Calculated properties

| Crystal | Symmetry | Case | Method | Remark | Result |
|---|---|---|---|---|---|
| clean NiAl(110) | - | O atom (in CO; bonded to C) of reacted Ni(CO)4 (split into C3NiO3 (on Al and Ni) and CO (on Ni)), adsorption density 1.08 nm⁻² | r²SCAN+rVV10 | other products may be lower | O–C bond length 1.15 Å; z − z(top heavy atom of the adsorbate-free surface) 2.9 Å |
| 4H-SiC | P63mc | O on C's site next to interstitial O, 4H polytype, charge +2, Cs symmetry | RPBE at r²SCAN's lattice | - | d(O–C) at the defect 1.458 Å; average O–Si distance over 3 Si neighbors of the defect O atom closest to Si 1.830 Å |
| amorphous Al2O3 with 7.2 OH per nm² | - | O atom (in a molecule with no bond to the surface; bonded to C; accepting an H bond from O) of intact adsorbed CF3COOH, coverage 0.90 per nm² | r²SCAN+rVV10 | one small patch, and a learned potential made the glass; the surface is metastable, as it has a lower form; at best metastable, as a reacted form is lower | O–C bond length 1.22 Å; H···A distance as acceptor A in O–H···A 1.71 Å; z − z(top heavy atom of the adsorbate-free surface) -1.0 Å |
| dried non-crystalline SiO2 with strained, surface-exposed Si and free OH at an areal density of 1.4 nm⁻² | - | O atom (in C2F3O2; bonded to C, and to Si of the surface) of reacted CF3COOH (split into C2F3O2 (on Si) and H (on O)), adsorption density 0.69 nm⁻² | r²SCAN+rVV10 | one small patch, and a learned potential made the glass; the surface is metastable, as it has a lower form; other products may be lower | O–C bond length 1.33 Å; length of the O-Si bond to the substrate 1.67 Å; z − z(top heavy atom of the adsorbate-free surface) 0.5 Å |
| hydroxyl-covered monoclinic HfO2(-111) with OH densities of 2.3 nm⁻² (terminal) and 2.3 nm⁻² (bridging) | - | O atom (in C9H21HfO3; bonded to C and Hf) of the adsorbed product of the step O-H* + Hf(OiPr)4 → O-Hf(OiPr)3* + iPrOH, adsorption density 0.76 nm⁻² | r²SCAN+rVV10 | the product may have lower forms | O–C bond length 1.41 Å; O–Hf bond length 1.94 Å; z − z(top heavy atom of the adsorbate-free surface) 2.7 Å |
| bare RuAl(110) | - | O atom (bonded to C, and to Al and Ru of the surface) of intact adsorbed hexafluoroacetylacetone (enol), coverage 1.00 per nm² | r²SCAN+rVV10 | - | O–C bond length 1.37 Å; length of the O-Al bond to the substrate 1.92 Å; length of the O-Ru bond to the substrate 2.20 Å; z − z(top heavy atom of the adsorbate-free surface) 1.5 Å |
| adsorbate-free β-Si3N4(0001) | - | O atom (in C5H7O2; bonded to C, and to Si of the surface; accepting an H bond from N; one of 2 alike) of reacted acetylacetone (enol) (split into C5H7O2 (on N and Si) and H (on N)), adsorption density 0.67 nm⁻² | r²SCAN+rVV10 | the surface is metastable, as it has a lower form; other products may be lower | O–C bond length 1.49 Å; length of the O-Si bond to the substrate 1.66 Å; H···A distance as acceptor A in N–H···A 2.24 Å; z − z(top heavy atom of the adsorbate-free surface) 1.1 Å |
| (2×2)-O_hcp/Ru(0001) at θ_O = 0.25 | - | O atom (bonded to C, and to Ru of the surface; accepting an H bond from O) of intact adsorbed acetylacetone (enol), adsorption density 0.99 nm⁻² | r²SCAN+rVV10 | - | O–C bond length 1.27 Å; length of the O-Ru bond to the substrate 2.17 Å; H···A distance as acceptor A in O–H···A 1.89 Å; z − z(top heavy atom of the adsorbate-free surface) 1.0 Å |
| bare Mo(110) slab | - | O atom (bonded to C, and to 2 Mo of the surface) of intact adsorbed CF3COOH, adsorption density 0.89 nm⁻² | r²SCAN+rVV10 | - | O–C bond length 1.41 Å; minimum adsorbate–substrate bond length d(O–Mo) 2.15 Å; maximum bond length r_max(O–Mo_surf) 2.17 Å; z − z(top heavy atom of the adsorbate-free surface) 1.6 Å |
| (2×2) phase of fcc-site O on Ir(111) at 1/4 ML coverage | - | O atom (in C3H5O; bonded to C, and to Ir of the surface) of reacted EtCOOH (split into C3H5O (on Ir and O) and OH (on Ir)), adsorption density 0.98 nm⁻² | r²SCAN+rVV10 | other products may be lower | O–C bond length 1.27 Å; length of the O-Ir bond to the substrate 2.06 Å; z − z(top heavy atom of the adsorbate-free surface) 0.8 Å |
| NiSi(010) (clean surface, Pnma indexing, b = shortest axis) | - | O atom (bonded to C, and to Si of the surface) of intact adsorbed HCOOH, adsorption density 0.89 nm⁻² | r²SCAN+rVV10 | the thin slab distorts; the surface is metastable, as it has a lower form | O–C bond length 1.39 Å; length of the O-Si bond to the substrate 1.69 Å; z − z(top heavy atom of the adsorbate-free surface) 1.5 Å |
| bare W(110) slab | - | O atom (in CO; bonded to C, and to W of the surface) of reacted CO2 (split into CO (on W) and O (on W)), adsorption density 0.88 nm⁻² | r²SCAN+rVV10 | other products may be lower | O–C bond length 1.26 Å; length of the O-W bond to the substrate 2.18 Å; z − z(top heavy atom of the adsorbate-free surface) 2.1 Å |